First-principles data

| Compound | Space group | Case | Functional | Remark | Result |
|---|---|---|---|---|---|
| triclinic PdRh3Ni4As2P2 | P1, no. 1 | - | SevenNet-l3i5 (machine-learned potential) | - | ΔE relative to the I4mm configuration -16.65 meV/atom |
| monoclinic In8Bi2AsP3 | Pm, no. 6 | - | r²SCAN | - | density of states within about 0.4 eV of the Fermi energy 0.338 states/eV per atom |
| rhombohedral GdAlH6 | R-3m, no. 166 | - | TASK | - | largest single-site spin moment (m_max) 6.753 μ_B |
| rhombohedral MgGe2 | R-3m, no. 166 | - | GGA-PBEsol | - | density of states within about 0.2 eV of the Fermi energy 0.266 states/eV per atom; Fermi velocity averaged over the Fermi surface 7.897 10⁵ m/s; VRH shear modulus G 28.67 GPa; E_VRH 73.50 GPa; c11 103.7 GPa; c12 32.49 GPa |
| orthorhombic Sn2BAs | Cmcm, no. 63 | - | HSE06 | - | formation energy from the elements 0.40 eV atom⁻¹ |
| Mg2Sc2O5 | P63/mmc | -4.5% uniaxial strain along [1-100], other dimensions held | HSE06 | - | computed smallest direct gap 5.227 eV; strain energy Es 21.18 meV/atom; stress along the uniaxial loading direction (positive for tension) -12.27 GPa |
| cubic Ra2LaOsO6 | Fm-3m, no. 225 | +1% biaxial strain in the (001) plane | r²SCAN | - | mass per unit volume 8.777 g cm⁻³; average nearest-neighbor distance 2.241 angstrom; shortest Os–neighbor distance in the first coordination shell 1.976 angstrom; longest Os bond length in the first coordination shell 1.993 angstrom; εzz (z normal to the (001) plane) -0.560 % |
| hexagonal LiCuSe | P63/mmc, no. 194 | - | GGA-PBEsol | - | directionally averaged hole effective mass (harmonic mean) 0.152 m0 |
| monoclinic Cs4Pb4I3Cl9 | Pm, no. 6 | +2% biaxial strain in the (100) plane | PET-OMat-S (machine-learned potential) | - | V/N 39.9 A^3/atom |
| monoclinic C8H28F10N4O2Ti2 | P21/c, no. 14 | - | MACE-MPA-0 (machine-learned potential) | not the ground state; doubtful: it relaxed to a cell whose proportions differ from the given one's by over 8% | lowest q = 0 optical phonon frequency ν_opt (minus sign if imaginary) 21.53 1/cm |
| trigonal Ga4AlBAs6 | P3m1, no. 156 | - | SCAN | - | V/N 21.3 A^3/atom |
| orthorhombic Ag2SiSeTe2 | Cmc21, no. 36 | -1.6% biaxial strain in the (100) plane | HSE06 | - | computed bandgap 1.29 eV |
| cubic LuOH | F-43m, no. 216 | - | PBEsol+U+SOC | - | electron effective mass 0.56 m0 |
| tetragonal YCo2Al2 | I4/mmm, no. 139 | - | MACE-MPA-0 (machine-learned potential) | - | c44 51.51 GPa; polycrystalline Poisson's ratio ν (Hill average) 0.322; longitudinal sound velocity vl (polycrystalline) 5.735 km s⁻¹; shear sound speed (polycrystalline) 2.938 km s⁻¹; θD from the mean sound velocity 388.1 K |
| monoclinic AuSn2Sb3 | Cc, no. 9 | - | PET-OMat-S (machine-learned potential) | - | formation energy from the elements -0.01 eV atom⁻¹ |
| trigonal MgPb3Sn2Se6 | P3m1, no. 156 | - | GGA-PBEsol | - | c44 44.74 GPa; polycrystalline Poisson's ratio ν (Hill average) 0.275; longitudinal sound velocity vl (polycrystalline) 3.670 km s⁻¹; shear sound speed (polycrystalline) 2.044 km s⁻¹; θD from the mean sound velocity 227.6 K |